First-principles data

harmonic transition-state theory on optB88-vdW//rev-vdW-DF2 predicts that Ir(CH$_2$CHCH$_2$)(CO)$_3$* → Ir(CH$_2$CCH$_2$)(CO)$_3$* + H* on Ir(111) precovered with 3.1 CH$_2$CHCH$_2$/nm² (in-plane cell area 1.61 nm²) (remark: the same calculation in rev-vdW-DF2 missed its lab check on clean surfaces' barriers; a bond is so stretched that an adsorbate may be little more than its pieces; a ligand is bound by another atom than usual; the barrier may be far too high, as the path may not begin at the reactant's lowest pose; may be too fast, as any rise to the separated fragments isn't counted) has a log10(k$_1$/s⁻¹), forward step, T = 200 °C of 9.1, a log10(k$_1$/s⁻¹), forward step, T = 300 °C of 9.9 and a log10(k$_1$/s⁻¹), forward step, T = 400 °C of 10.4. harmonic transition-state theory on rev-vdW-DF2 predicts that Nb(CH$_3$)$_3$Cl$_2$* → Nb(CH$_3$)$_3$Cl* + Cl* on the Si-terminated NbSi$_2$(10$\bar{1}$2) surface with 3.3 N(CH$_3$)$_2$/nm² preadsorbed (in-plane cell area 1.53 nm²) (remark: this method missed its lab check on clean surfaces' barriers; the layer rearranges into a higher form than its reference, and a lower one may exist; the surface itself rearranges; the search may have missed a lower arrangement of the layer; may be too fast, as any rise to the separated fragments isn't counted) has a log10(k$_1$/s⁻¹), forward step, T = 200 °C of 11.2, a log10(k$_1$/s⁻¹), forward step, T = 300 °C of 11.8 and a log10(k$_1$/s⁻¹), forward step, T = 400 °C of 12.3. harmonic transition-state theory on RPBE//rev-vdW-DF2 predicts that the surface step CH$_2$C(O)CHCO* + O* → CHC(O)CHCO* + OH* on the (100) face of rhodium has a log10 of the forward rate constant in s⁻¹ at 200 °C, per site at unit coverages of -0.1, a log10 of the forward rate constant in s⁻¹ at 300 °C, per site at unit coverages of 2.1, a log10 of the forward rate constant in s⁻¹ at 400 °C, per site at unit coverages of 3.7 and a log10 k$_b$ (s⁻¹ per site, unit coverages) at 300 °C of 3.5. harmonic transition-state theory on optB88-vdW//rev-vdW-DF2 predicts that AlClI(ads) → AlCl(ads) + I(ads) on Al-terminated NiAl(100) (remark: the same calculation in rev-vdW-DF2 missed its lab check on barriers; the saddle is mainly another motion than the bond's breaking) has a log10(k$_1$/s⁻¹), forward step, T = 200 °C of 12.1, a log10(k$_1$/s⁻¹), forward step, T = 300 °C of 12.1, a log10(k$_1$/s⁻¹), forward step, T = 400 °C of 12.1 and a log10 k$_b$ (s⁻¹ per site, unit coverages) at 300 °C of 6.5. harmonic transition-state theory on rev-vdW-DF2 gives the reaction Al(CH3)3* → Al(CH3)2* + CH3* on Ru(0001) precovered with 11.8 F per nm² (1.02 nm² cell) (remark: this method missed its lab check on clean surfaces' barriers; it may split as it lands; no saddle, as the path falls straight to the products; may be too fast, as any rise to the separated fragments isn't counted) a log10(k$_1$/s⁻¹), forward step, T = 200 °C of 13.0, a log10(k$_1$/s⁻¹), forward step, T = 300 °C of 13.1 and a log10(k$_1$/s⁻¹), forward step, T = 400 °C of 13.1. harmonic transition-state theory on r2SCAN+rVV10//rev-vdW-DF2 gives the reaction Cu(P(CH3)3)(acac)* → Cu(P(CH3)3)* + acac* on Al-terminated θ-CuAl2(001) precovered with 5.5 CH3 per nm² (1.83 nm² cell, acac: acetylacetonate) (remark: the same calculation in rev-vdW-DF2 missed its lab check on clean surfaces' barriers; the surface itself rearranges; the layer rearranges into a higher form than its reference, and a lower one may exist; it may split as it lands; only an estimate, as no saddle converged; may be too fast, as any rise to the separated fragments isn't counted) a log10(k$_1$/s⁻¹), forward step, T = 200 °C of 10.2, a log10(k$_1$/s⁻¹), forward step, T = 300 °C of 10.6 and a log10(k$_1$/s⁻¹), forward step, T = 400 °C of 10.9. harmonic transition-state theory on rev-vdW-DF2 gives the reaction MoH2Cp2* → MoH2(cyclo[CCHCHCHCH])(Cp)* + H* on Mo(110) (remark: this method missed its lab check on barriers; an adsorbate's ring lies on the surface, and has nearly left its metal; it probably has a faster way to split) a log10(k$_1$/s⁻¹), forward step, T = 200 °C of 4.4, a log10(k$_1$/s⁻¹), forward step, T = 300 °C of 6.0, a log10(k$_1$/s⁻¹), forward step, T = 400 °C of 7.0 and a log10 k$_b$ (s⁻¹ per site, unit coverages) at 300 °C of -1.0. harmonic transition-state theory on r2SCAN+rVV10//rev-vdW-DF2 gives the reaction SiCl3CH3* → SiCl2CH3* + Cl* on Mo/Si-terminated tetragonal MoSi2(110) (remark: the same calculation in rev-vdW-DF2 missed its lab check on barriers; the saddle has no imaginary mode on a rigid slab) a log10(k$_1$/s⁻¹), forward step, T = 200 °C of 7.8, a log10(k$_1$/s⁻¹), forward step, T = 300 °C of 8.6, a log10(k$_1$/s⁻¹), forward step, T = 400 °C of 9.2, a log10 k$_b$ (s⁻¹ per site, unit coverages) at 300 °C of 5.4 and a log10 of the reaction probability per gas-surface collision at 300 °C of 0.0. harmonic transition-state theory on optB88-vdW//rev-vdW-DF2 gives the reaction Ti(CH3CH(CH3)O)2* → Ti(CH3CH(CH2)O)(CH3CH(CH3)O)* + H* on Si/Ti-terminated C54-TiSi2(131) (axes a < b < c) (remark: the same calculation in rev-vdW-DF2 missed its lab check on barriers; the barrier may be too low, as DFT didn't follow the whole path) a log10(k$_1$/s⁻¹), forward step, T = 200 °C of 4.1, a log10(k$_1$/s⁻¹), forward step, T = 300 °C of 5.5, a log10(k$_1$/s⁻¹), forward step, T = 400 °C of 6.5 and a log10 k$_b$ (s⁻¹ per site, unit coverages) at 300 °C of 8.4. harmonic transition-state theory on r2SCAN+rVV10//rev-vdW-DF2 predicts that the reaction SiI2OC(CH3)(CHC(CH3)(O))* → acac* + SiI2* on Ni/Si-terminated NiSi(010) (axes b < a < c) (acac: acetylacetonate) (remark: the same calculation in rev-vdW-DF2 missed its lab check on barriers; the saddle has no imaginary mode on a rigid slab; the barrier may be too low, as DFT didn't follow the whole path) has a log10(k$_1$/s⁻¹), forward step, T = 200 °C of 3.5, a log10(k$_1$/s⁻¹), forward step, T = 300 °C of 5.1, a log10(k$_1$/s⁻¹), forward step, T = 400 °C of 6.3 and a log10 k$_b$ (s⁻¹ per site, unit coverages) at 300 °C of -4.0. harmonic transition-state theory on r2SCAN+rVV10//rev-vdW-DF2 gives the reaction Rh(acac)2* + H* → Rh(acac)* + Hacac* on Al/Rh-terminated RhAl(110) (Hacac: acetylacetone (enol), acac: acetylacetonate) (remark: the same calculation in rev-vdW-DF2 missed its lab check on barriers; the saddle is only one stage's, and another may be higher; a lower path, on which other bonds change too, may exist; the barrier may be far too high, as the path may not begin at the reactant's lowest pose; DFT didn't follow the whole path) a log10 of the forward rate constant in s⁻¹ at 300 °C, per site at unit coverages of -2.6, a log10 of the forward rate constant in s⁻¹ at 400 °C, per site at unit coverages of -0.1 and a log10 k$_b$ (s⁻¹ per site, unit coverages) at 300 °C of 2.0. harmonic transition-state theory on r2SCAN+rVV10//rev-vdW-DF2 gives dissociation of adsorbed Al(CH$_3$CH(CH$_2$)CH$_3$)Br into adsorbed AlBr and adsorbed CH$_3$CH(CH$_2$)CH$_3$ on Al-terminated D023-ZrAl$_3$(110) (remark: the same calculation in rev-vdW-DF2 missed its lab check on barriers) a log10(k$_1$/s⁻¹), forward step, T = 200 °C of 7.6, a log10(k$_1$/s⁻¹), forward step, T = 300 °C of 8.4, a log10(k$_1$/s⁻¹), forward step, T = 400 °C of 9.0 and a log10 k$_b$ (s⁻¹ per site, unit coverages) at 300 °C of 11.7. harmonic transition-state theory on RPBE//rev-vdW-DF2 predicts that the reaction TaBr5* → TaBr4* + Br* on Al-terminated Al3Ta(110) precovered with 7.2 Br per nm² (1.4 nm² cell) (remark: the surface itself rearranges; the layer has a lower arrangement that the search missed; the layer rearranges into a higher form than its reference, and a lower one may exist; may include a further rebuilding of the surface; only an estimate, as no saddle converged; may be too fast, as any rise to the separated fragments isn't counted; the reactant is unbound in this method, so this means little) has a log10(k$_1$/s⁻¹), forward step, T = 200 °C of -1.7, a log10(k$_1$/s⁻¹), forward step, T = 300 °C of 0.8 and a log10(k$_1$/s⁻¹), forward step, T = 400 °C of 2.6. harmonic transition-state theory on optB88-vdW//rev-vdW-DF2 gives CHC(C)O(ads) → CCO(ads) + CH(ads) on mixed-terminated (Al/Ru) RuAl(110) (remark: the same calculation in rev-vdW-DF2 missed its lab check on barriers) a log10(k$_1$/s⁻¹), forward step, T = 200 °C of 11.9, a log10(k$_1$/s⁻¹), forward step, T = 300 °C of 12.1, a log10(k$_1$/s⁻¹), forward step, T = 400 °C of 12.3 and a log10 k$_b$ (s⁻¹ per site, unit coverages) at 300 °C of 3.6. harmonic transition-state theory on rev-vdW-DF2 predicts that detachment of the acac ligand from Al(C$_2$H$_5$)$_2$(acac)* on Ni$_2$Al$_3$(10$\bar{1}$1) (Al-terminated) (acac: acetylacetonate) (remark: this method missed its lab check on barriers; no saddle was found on the path) has a log10(k$_1$/s⁻¹), forward step, T = 200 °C of 3.0, a log10(k$_1$/s⁻¹), forward step, T = 300 °C of 5.0, a log10(k$_1$/s⁻¹), forward step, T = 400 °C of 6.5, a log10 k$_b$ (s⁻¹ per site, unit coverages) at 300 °C of 8.2 and a log10 of the reaction probability per gas-surface collision at 300 °C of 0.0. harmonic transition-state theory on optB88-vdW//rev-vdW-DF2 predicts that the reaction TaH3(NH3)Cp2* → TaH2(NH3)Cp2* + H* on N-terminated ε-TaN(10-11) (remark: the same calculation in rev-vdW-DF2 missed its lab check on barriers; an adsorbate's ring lies on the surface, and has nearly left its metal; a lower path, on which other bonds change too, may exist) has a log10(k$_1$/s⁻¹), forward step, T = 200 °C of 8.8, a log10(k$_1$/s⁻¹), forward step, T = 300 °C of 9.6, a log10(k$_1$/s⁻¹), forward step, T = 400 °C of 10.1 and a log10 k$_b$ (s⁻¹ per site, unit coverages) at 300 °C of -3.3. harmonic transition-state theory on optB88-vdW//rev-vdW-DF2 predicts that the reaction CuCl* → Cu* + Cl* on Al/Cu-terminated η2-CuAl(001) (axes b < c < a) (remark: the same calculation in rev-vdW-DF2 missed its lab check on barriers) has a log10(k$_1$/s⁻¹), forward step, T = 200 °C of 8.4, a log10(k$_1$/s⁻¹), forward step, T = 300 °C of 9.1, a log10(k$_1$/s⁻¹), forward step, T = 400 °C of 9.6, a log10 k$_b$ (s⁻¹ per site, unit coverages) at 300 °C of 10.1 and a log10 of the reaction probability per gas-surface collision at 300 °C of 0.0. harmonic transition-state theory on r2SCAN+rVV10//rev-vdW-DF2 gives *Al(C$_2$H$_5$)$_2$ + *Ti(CH$_3$)Cl$_3$ → *Al(C$_2$H$_5$)$_2$Cl + *Ti(CH$_3$)Cl$_2$ on Al-terminated Al$_3$Ti(110) (remark: the same calculation in rev-vdW-DF2 missed its lab check on barriers; may include the slab's own magnetism; further bonds break past the saddle) a log10 of the forward rate constant in s⁻¹ at 200 °C, per site at unit coverages of 6.9, a log10 of the forward rate constant in s⁻¹ at 300 °C, per site at unit coverages of 7.9, a log10 of the forward rate constant in s⁻¹ at 400 °C, per site at unit coverages of 8.6 and a log10 k$_b$ (s⁻¹ per site, unit coverages) at 300 °C of 10.0.